r2SCAN+rVV10 predicts that the band of the N-H stretch of weakly hydrogen-bonded NH bonded to two Si (2 modes per cell) at the reacting site after the step N-H* + N-Hf(NH2)3* → (N)2Hf(NH2)2* + NH3 (earlier: HfCl4 binds at N-H and loses Cl as HCl, then NH3 replaces the grafted group's Cl with NH2, releasing HCl (three times)) on β-phase Si<sub>3</sub>N<sub>4</sub> (0001) surface with areal densities of 6.0 NH<sub>2</sub>/nm² and 6.0 NH/nm² (1.5 nm² surface cell) (remark: such values missed their lab check in r2SCAN+rVV10; the product may have lower forms) has a harmonic wavenumber (intensity-weighted mean) of 3432 cm-1 and a harmonic wavenumber with D in place of H of 2507 cm-1.
r2SCAN+rVV10 gives vacancy-compensated Sc-doped HfO<sub>2</sub> in the antipolar Pbca structure, 6.25% Sc on cation sites, 1.56% V_O on O sites (on a (001) polar-phase template at +1% epitaxial strain, in its own energetically favored orientation, one Hf<sub>30</sub>Sc<sub>2</sub>O<sub>63</sub> quasirandom configuration) (remark: not checked against measurements) an energy relative to the polar Pca21 film of -20.0 meV per formula unit.
DFT-r2SCAN gives interstitial Si near the interface of Si4O5N2 on Si(001) (on the amorphous Si<sub>4</sub>O<sub>5</sub>N<sub>2</sub> side of interface 1 at 0.3 Å, 1 N + 3 Si neighbours in the +2 state and 1 O + 2 Si in the -2 state) (remark: one site in one model; includes a wider rearrangement of the stack; the defect moves or rebonds away from this site; not converged with the cell's size; the same calculation in HSE06 missed its lab check) an effective correlation energy U (charge +1) of -1.31 eV.
HSE06 on r2SCAN+rVV10 geometries predicts that wurtzite GaN with Gd on 33.3% of the cation sites ((0001) film at +3% biaxial strain, one quasi-random Ga32Gd16N48 cell, lowest unconstrained path found for polarization reversal in 48 formula units) (remark: 4f levels left out) has a calculated band gap (at the transition state) of 2.4 eV.